DFT results

compound & symmetry & system & functional & remark & result \\
\hline
beta-Ga2O3 & C2/m & Ca on Ga's site, octahedral Ga site, charge -1, no free-carrier scattering, 1e20 defects/cm³, averaged over directions & HSE06 (partly with r2SCAN force constants) + T-matrix and Boltzmann transport & the same calculation in r2SCAN missed its lab check on dopants that give free carriers; the defect's scattering is probably a little low & phonon thermal conductivity at room temperature with mean free paths limited to 20 nm by boundary scattering 5.23 W/(m K); phonon thermal conductivity at room temperature with mean free paths limited to 100 nm by boundary scattering 8.22 W/(m K); phonon thermal conductivity at room temperature with mean free paths limited to 1000 nm by boundary scattering 12.2 W/(m K) \\
BN & F-43m & interstitial H, charge +1, no free-carrier scattering, 1e20 defects/cm³ & PBEsol (partly with r2SCAN force constants) + T-matrix and Boltzmann transport & the same calculation in r2SCAN missed its lab check on dopants that give free carriers; the defect's scattering is probably a little low; from a small supercell, whose images affect the defect strongly; rough, as an atom is too loosely held to be harmonic & phonon thermal conductivity at room temperature with mean free paths limited to 20 nm by boundary scattering 62.8 W/(m K); phonon thermal conductivity at room temperature with mean free paths limited to 100 nm by boundary scattering 169 W/(m K); phonon thermal conductivity at room temperature with mean free paths limited to 1000 nm by boundary scattering 311 W/(m K) \\
Si & - & In at a substitutional site (InSi), [defect] = 1×10²⁰ cm⁻³, q = -1, ignoring scattering from mobile carriers & HSE06 (partly with r2SCAN force constants) + T-matrix and Boltzmann transport & the same calculation in r2SCAN missed its lab check on dopants that give free carriers & lattice thermal conductivity κL at room temperature in the mass-only approximation for defect scattering 81.8 W/(m K); lattice thermal conductivity at room temperature with defect scattering from force-constant changes only 131 W/(m K) \\
GaAs & - & substitutional C on the Ga site (CGa), [defect] = 1×10²⁰ cm⁻³, q = -1, ignoring scattering from mobile carriers & r2SCAN + T-matrix and Boltzmann transport & this method missed its lab check on dopants that give free carriers & lattice thermal conductivity κL at room temperature in the mass-only approximation for defect scattering 35.3 W/(m K) \\
cassiterite (SnO2) & - & substitutional Ca on the Sn site (CaSn), charge state -2, free-carrier scattering neglected, defect concentration 1 × 10²⁰ cm⁻³, directionally averaged & r2SCAN + T-matrix and Boltzmann transport & this method missed its lab check on dopants that give free carriers & lattice thermal conductivity κL at room temperature in the mass-only approximation for defect scattering 41.4 W/(m K) \\
Ge & - & Al at a substitutional site (AlGe), -1 charge state, excluding phonon scattering by free carriers & PBEsol (partly with r2SCAN force constants) + T-matrix and Boltzmann transport & the same calculation in r2SCAN missed its lab check on dopants that give free carriers; the host's gap nearly or wholly closes in this functional & κL at room temperature with 1 × 10¹⁷ defects/cm³ 49.9 W/(m K); κph (T = 300 K, n_def = 1 × 10¹⁸ cm⁻³) 49.8 W/(m K); lattice thermal conductivity (LTC) with 1 × 10^19 defects/cm^3 at room temperature 48.9 W/(m K); lattice thermal conductivity at room temperature for a defect concentration of 1 × 10²⁰ cm⁻³ 42.4 W/(m K); lattice thermal conductivity (LTC) with 1 × 10^21 defects/cm^3 at room temperature 24.7 W/(m K) \\
rhombohedral ZnInGaO4 & #160 & substitutional Sn on the Zn site (SnZn), ordered host, 1×10²⁰ defects per cm³ in charge state +2, excluding free-carrier scattering & PBEsol (partly with r2SCAN force constants) + T-matrix and Boltzmann transport & the same calculation in r2SCAN missed its lab check on dopants that give free carriers; the defect's scattering is probably a little low; the real, disordered material conducts heat much less well & phonon thermal conductivity normal to the c-axis at room temperature 22.0 W/(m K); lattice thermal conductivity along the c axis at room temperature 17.0 W/(m K) \\
rutile GeO2 & - & substitutional Sn on the Ge site (SnGe), defect charge q = 0, orientation-averaged & HSE06 (partly with r2SCAN force constants) + T-matrix and Boltzmann transport & the same calculation in r2SCAN missed its lab check & κL at room temperature with 1 × 10¹⁷ defects/cm³ 52.5 W/(m K); κph (T = 300 K, n_def = 1 × 10¹⁸ cm⁻³) 52.4 W/(m K); lattice thermal conductivity (LTC) with 1 × 10^19 defects/cm^3 at room temperature 51.5 W/(m K); lattice thermal conductivity at room temperature for a defect concentration of 1 × 10²⁰ cm⁻³ 45.8 W/(m K); lattice thermal conductivity (LTC) with 1 × 10^21 defects/cm^3 at room temperature 29.0 W/(m K) \\